- A-La2O3, scandium-for-lanthanum substitution (Sc_La), charge +1, spin 1/2, about Cs symmetry, nucleus: La with 7 O at 2.33 to 2.71 Å, 5.25 Å from the atom with the most spin, mean of 2 alike: HSE06 (remark: the isotropic part lacks core polarization) principal ¹³⁹La hyperfine value (smallest in size) 1.12 MHz, principal ¹³⁹La hyperfine value (middle in size) 1.22 MHz, principal ¹³⁹La hyperfine value (largest in size) 3.95 MHz
- amorphous InGaZnO4 with a low mass density of 4.75 g cm⁻³, O atom (neighbours Zn at 1.85 Å (which has 3 O), In at 2.06 Å (5 O), In at 2.15 Å (5 O); 3.59 Å from the defect) at an O vacancy holding one H (charge 0; as H on metal; the missing O was bonded to 2 In and 1 Zn; nearest metals In at 1.6 Å, Zn at 2.4 Å, In at 2.4 Å, Ga at 3.0 Å and In at 3.7 Å): HSE06 on r2SCAN geometries (remark: a learned potential made the glass; it may ionize in a larger cell; this form is never the stable one in HSE06) net s spin on the atom (in its PAW sphere) 0.007 electrons, net p spin on the atom (in its PAW sphere) 0.058 electrons
- bare α-quartz SiO2(0001), closed by siloxane bridges, gain peak (mostly the antisymmetric deformation of CH3 bonded to N; the lower in wavenumber of 2 such) in the infrared difference spectrum (after less before, reacting groups only, field normal to the surface, 20 cm-1 line width) of the step SiMe3(NMe2) → SiMe3* + NMe2*, 1.4 nm² cell: r2SCAN+rVV10 (remark: not checked against measurements; the product may have lower forms) infrared intensity gained (per cell, as that of one line of the same height) 5.6 km/mol
- surface reaction SiH3OC(CF3)(CHC(CF3)(O))(ads) → hfac(ads) + SiH3(ads) on Ir(111), hfac: hexafluoroacetylacetonate: RPBE//rev-vdW-DF2 (remark: not checked against measurements) reaction energy (each species adsorbed separately) 0.10 eV
- HfSiO4 (I41/amd), La on Hf's site, charge +1, spin 1, about C1 symmetry, nucleus: O with 1 Si at 1.65 Å and 1 Hf at 2.09 Å, with the most spin, mean of 2 alike: PBEsol on HSE06 geometries (remark: the defect's images may have set the spin's place) isotropic ¹⁷O hyperfine coupling a -15.6 MHz, axial ¹⁷O hyperfine coupling b (A∥ = a + 2b) -34.0 MHz, quadrupole coupling eQVzz/h of ¹⁷O -6.19 MHz, net spin on the atom (in its Voronoi cell) 0.426 electrons
- missing O atom with N added, near the boundary of amorphous HfO2 on amorphous InGaZn4O7, in the amorphous HfO2, 0.2 Å away from interface 1: TASK (remark: one site in one model; one charge is only metastable; includes a wider rearrangement of the stack; the same calculation in HSE06 missed its lab check) transition level above valence band of amorphous InGaZn4O7 (+1/0) 2.31 eV
- thermal ALD of CuAl on Al/Cu-terminated η2-CuAl(001) (axes b < c < a) from Cu(hfac)(vtms), then Al(N(CH3)2)3, then H2, doses: 10 Pa for 2 s then 100 Pa for 10 s then 100 Pa for 10 s, with 5 s purges, hfac: hexafluoroacetylacetonate, vtms: vinyltrimethylsilane, SiC5H12: a mean-field microkinetic model on r2SCAN+rVV10//rev-vdW-DF2 (worse than guessing on published processes) (remark: this model missed its lab check; the precursor already loosens a ligand as it lands; the model has no sink for the precursor's carbon, so any that stays limits growth; saturation is unsure, as dense layers rebuild the surface; no growth of CuAl, with solid Al2O3 favoured; that may be false, as this functional puts deposition too far uphill; the co-reactant alone keeps depositing its own metal; not yet steady; a gap in growth may be false, as a full layer can jam in the model) net Al growth per cycle (400 °C) 0.22 atoms/nm², net Cu growth per cycle (400 °C) 0.016 atoms/nm²
- monoclinic HfO2 (P21/c), Bi on Hf's site, charge 0, spin 1/2, about C1 symmetry, nucleus: Hf with 7 O at 2.03 to 2.24 Å, 3.93 Å from the atom with the most spin: r2SCAN on HSE06 geometries (remark: this charge is never the stable one; the isotropic part lacks core polarization) isotropic ¹⁷⁷Hf hyperfine coupling a 4.38 MHz, axial ¹⁷⁷Hf hyperfine coupling b (A∥ = a + 2b) 1.04 MHz
- MoC (P-6m2), indium-for-molybdenum substitution (In_Mo), Δμi ≤ 0 and vacancy E_f ≥ 0 as the only bounds on the rich limits, no limits from other compounds: PBEsol on r2SCAN geometries (remark: not checked against measurements) solution energy (Mo-rich, In from bulk In) 5.23 eV, solution energy (C-rich, In from bulk In) 4.78 eV
- ZrCl4 on an AlN(0001) slab with 75% as many F as top Al atoms, molecular adsorption, coverage 1.00 nm⁻²: r2SCAN+rVV10 (remark: the slab has an unscreened polarization field; a bond of the surface opens) shortest bond from adsorbate Cl to surface Al 2.29 Å, shortest bond from adsorbate Zr to surface F 2.13 Å, largest change in Zr-Cl bond length on adsorption 0.341 Å
- amorphous SiCN:H with a hydrogen content of 21 at.% (simulation cell Si46N32C26H28), reaction Si-H + HCl → Si-Cl + H2 of one molecule with one Si-H bond, at one 1.49 Å bond picked as typical, with the attacked Si bonded to 1 H, 1 N and 2 C, and the leaving H to 1 Si, with the molecule beside it, before it reacts: r2SCAN+rVV10 (remark: the glass is a bond-switching model; other bonds change too) Bader charge of the attacked Si 2.76 e, Bader charge of the leaving H -0.68 e, Bader charge of the molecule's Cl -0.30 e, Bader charge of the transferred H 0.28 e
- free-standing GeO2(110) thin film (rutile, P42/mnm, 6 cation layers), 2x1 cell, bare film, La-doped at 2 Ge sites with 1 O vacancy, cell area 36 Å², dopants in the 2nd cation layer: one-shot HSE06 on r2SCAN+rVV10 orbitals and geometries (remark: not checked against measurements) solution energy (taking up hexagonal La2O3 and giving off rutile GeO2) 0.118 eV per La
- OsAl (Pm-3m), suspended (111)-oriented film, 0.78 nm in thickness,, conduction along [1-21] at 300 K, 9 layers of atoms, each face ending in aluminum: PBEsol + non-self-consistent spin-orbit coupling on rescaled r2SCAN geometries (remark: not checked against measurements) ballistic conductance per width (Fermi level shifted by -0.2 eV) 7.13 G₀/nm, ballistic conductance per width (Fermi level shifted by -0.1 eV) 7.16 G₀/nm, ballistic conductance per width (Fermi level shifted by +0.1 eV) 6.93 G₀/nm, ballistic conductance per width (Fermi level shifted by +0.2 eV) 5.58 G₀/nm
- amorphous phase of In-Ga-Zn-O with 3:2:1 cation stoichiometry, O atom (bonded to 2 In and 1 Ga at 1.90 to 2.16 Å), melt-quench model no. 4, without defects: r2SCAN (remark: such values missed their lab check; a learned potential made the glass) quadrupole coupling C_Q of ¹⁷O 3.87 MHz, field-gradient asymmetry η 0.49
- Mo3Al (Pm-3n), one P atom captured by the Al monovacancy: RPBE on rescaled r2SCAN geometries (remark: not checked against measurements) log10 of the vacancies per host atom needed to trap half of the P (100 °C) -99.3, log10 of the vacancies per host atom needed to trap half of the P (400 °C) -55.1, log10 of the vacancies per host atom needed to trap half of the P (800 °C) -34.6
- Si vacancy with 2 added H atoms near the Si3N4/Si(001) interface, distance from interface 1 into the Si: 1.2 Å: HSE06 (remark: one site in one model) net spin moment (charge state +1) 1 μB, largest Hirshfeld spin of one atom, on Si (charge state +1) 0.42 μB
- the reaction MoOCl4(g) + 4/7 (CH3)2NNH2(g) → Mo(s) + 4/7 HCN(g) + 4/7 CO(g) + 2/7 N2(g) + 3/14 O2(g) + 4 HCl(g): ωB97M-V with measured sublimation enthalpies (remark: this method missed its lab check) reaction enthalpy at 298 K 1.05 eV
- free-standing (100) slab of cubic (Fm-3m) ZrO2 with 6 cation layers, adsorbate density 1 H2O/26 Å² on each face: HSE06 on r2SCAN+rVV10 geometries (remark: the same calculation in r2SCAN+rVV10 missed its lab check; the film left that phase as it relaxed, and what it became depends on the search; the bare film was held to its symmetry) energy change from the bare film (per H2O taken up, negative if favorable) -3.624 eV
- bare NiSi(010), in the setting Pnma, whose b is the shortest axis, Cl atom (bonded to Si of the surface) of reacted NbCl5 (split into Cl3Nb (on Ni and Si), Cl (on Si) and Cl (on Ni and Si)), coverage 0.89 per nm²: r2SCAN on r2SCAN+rVV10 geometries (remark: the thin slab distorts; the surface is metastable, as it has a lower form; other products may be lower) Bader charge of Cl (ground state) -0.73 e, Bader charge of Cl (with the core hole, counting its charge) -0.07 e, adsorbate's gain of Bader electrons with the core hole (which overstates the charge transfer) 0.47
- AlH2(acac)(ads) on Co(0001), acac: acetylacetonate: rev-vdW-DF2 (remark: some starts fell apart, so it may be short-lived) zero-point energy change on adsorption -0.06 eV, net Bader charge on the adsorbate -0.19 e, work function change on adsorption (one adsorbate per 0.85 nm²) -1.09 eV, highest harmonic wavenumber of the adsorbate 3043 cm-1
- clean GaAs(001)(2×4)-β2, reaction Si2H6(g) → SiH3* + SiH3* (dissociative adsorption) at the two atoms of one dimer (bare As and bare As), top-layer dimer, 2.55 nm² cell: rev-vdW-DF2//r2SCAN+rVV10 (remark: r2SCAN+rVV10 missed its lab check on barriers) activation barrier (from the adsorbed state) 1.91 eV, transition-state energy (relative to the separated reactants) 1.46 eV, reverse barrier 0.68 eV, overall barrier (largest rise from any state to a later one) 1.91 eV
- the gas-phase protolysis Si(OCH3)4 + PH3 → CH3OSi(OCH3)(PH2)OCH3 + CH3OH: transition-state theory with Eckart tunneling on r2SCAN-D4//ωB97X-D3(BJ) (remark: the same calculation in ωB97M-V missed its lab check on rates) log10 of the rate constant in cm³ molecule⁻¹ s⁻¹ (100 °C, high-pressure limit) -42.1, log10 of the rate constant in cm³ molecule⁻¹ s⁻¹ (200 °C, high-pressure limit) -36.0, log10 of the rate constant in cm³ molecule⁻¹ s⁻¹ (300 °C, high-pressure limit) -32.0, log10 of the rate constant in cm³ molecule⁻¹ s⁻¹ (400 °C, high-pressure limit) -29.1
- inward diffusion of Cl at the Ti(0001) surface, 1.9 Cl atoms/nm², from its most stable site up to 2.15 Å deep to that 2.15 to 4.3 Å deep: RPBE on rescaled rev-vdW-DF2 geometries (remark: not checked against measurements; magnetic, but relaxed without spin; a whole plane shifted sideways, so it may depend on the slab's size; not the effective barrier, as the route passes a lower minimum that would trap the atom) energy of the saddle point relative to the starting site (without zero-point energy) 1.25 eV
- short-circuited Mo(110)/ZrO2(001)/Mo(110) capacitor with a polar Pca2_1 film, 8 cation planes thick, bcc Mo strained to fit the film, abrupt single-domain model, polarization counted from cubic fluorite, with 1/2 N added for each outermost cation at its top interface, polarized away from the top interface: PBEsol with a finer k-mesh on r2SCAN+rVV10 geometries (remark: the same calculation in HSE06 missed its lab check) electron barrier (interface that the polarization points away from) 1.27 eV, electron barrier (interface that the polarization points toward) 1.24 eV, hole barrier (interface that the polarization points away from) 2.59 eV, hole barrier (interface that the polarization points toward) 2.62 eV
- α-Al2O3, platinum-for-aluminum substitution (Pt_Al), spin state with total moment 0 μB for defect charge +1 and 1 μB for defect charge 0: HSE06 + one-dimensional multiphonon theory (remark: such values missed their lab check badly, and real capture can be far faster) direct multiphonon capture cross-section at 300 K (hole capture at charge 0) 2e-24 cm², direct multiphonon capture cross-section at 450 K (hole capture at charge 0) 9.9e-24 cm², direct multiphonon capture coefficient at 300 K (hole capture at charge 0) 1.6e-17 cm³/s, activation energy of the capture cross-section near 300 K (hole capture at charge 0) 0.07 eV
- GaAl7N8 (Cm), manganese interstitial (Mn_i), ordered phase of the alloy: r2SCAN distance from the Mn atom to its nearest neighbour, N (charge +4) 1.83 Å, distance from the Mn atom to its nearest neighbour, N (charge +3) 1.98 Å, distance from the Mn atom to its nearest neighbour, N (charge +1) 2.13 Å, distance from the Mn atom to its nearest neighbour, N (charge 0) 1.89 Å, distance from the Mn atom to its nearest neighbour, N (charge -2) 1.88 Å
- a Si vacancy near the interface of SiO2 on relaxed Si0.75Ge0.25(001), 7.9 Å into the Si0.75Ge0.25 from interface 1, at a site bonded to 1 Ge + 3 Si: TASK (remark: one site in one model; shallow levels aren't counted; the defect moves or rebonds away from this site) stable charge with the Fermi level at the VBM of Si0.75Ge0.25 0.00 e, stable charge with the Fermi level at the CBM of Si0.75Ge0.25 -2 e
- In-Ga-O in the amorphous phase (In:Ga at. ratio 1:5), 12 O atoms (those within 4 Å of the defect) at an O vacancy (charge 0; the missing O was bonded to 3 Ga; nearest metals Ga at 1.5 Å, Ga at 1.7 Å, Ga at 1.9 Å, Ga at 3.6 Å and Ga at 3.6 Å): r2SCAN (remark: not checked against measurements; a learned potential made the glass) mean initial-state O 1s binding-energy shift (relative to the same atoms without the defect) 0.00 eV
- MoF6* → MoF5* + F* on the Si-terminated Mo3Si(110) surface with 5.9 CH3/nm² preadsorbed, lateral cell area: 1.35 nm²: harmonic transition-state theory on r2SCAN+rVV10//rev-vdW-DF2 (remark: the same calculation in rev-vdW-DF2 missed its lab check on clean surfaces' barriers; the layer rearranges into a higher form than its reference, and a lower one may exist; DFT didn't follow the whole path; may be too fast, as any rise to the separated fragments isn't counted) log10 of the forward rate constant in s⁻¹ (200 °C) 2.1, log10 of the forward rate constant in s⁻¹ (300 °C) 3.8, log10 of the forward rate constant in s⁻¹ (400 °C) 4.9
- Ga-Zn-O in the amorphous phase (Ga:Zn at. ratio 1:2), Ga atom (with a share of the trapped electrons; neighbours O at 1.90, 1.91 and 1.93 Å; nearest metal Zn at 2.60 Å; 5.35 Å from the defect) at interstitial H (charge -1; as a hydroxyl; nearest metals Zn at 2.5 Å, Zn at 2.6 Å, Ga at 2.7 Å, Zn at 2.7 Å and Ga at 2.7 Å): HSE06 on r2SCAN geometries (remark: such values missed their lab check; a learned potential made the glass; metals trap two of the electrons, and in HSE06 such forms are almost never as stable as charge +1; includes a lasting rearrangement of the glass; the sign means little, as η is near 1) quadrupole coupling C_Q of ⁷¹Ga -22.3 MHz, field-gradient asymmetry η 0.92
- GaMe3 adsorbed on bare tetragonal W2N(001), of the β-Mo2N type, molecular adsorption, coverage 0.68 nm⁻²: r2SCAN+rVV10 (remark: this method missed its lab check; the surface is metastable, as it has a lower form; at best metastable, as a reacted form is lower in r2SCAN+rVV10) adsorption energy (negative if bound) -1.58 eV
- bare Ge(100), with buckled dimers (p(2×2)), Cl atom (bonded to Si; Cl-Si 2.23 Å) of intact adsorbed Si2Cl6, coverage 0.78 per nm²: PBEsol ΔSCF on r2SCAN+rVV10 geometries (remark: its lab check passed, but had no case like this; at best metastable, as a reacted form is lower) core-level Cl 2p3/2 binding energy (from the vacuum level of the adsorbate-free surface, calibrated to one measured line) 202.86 eV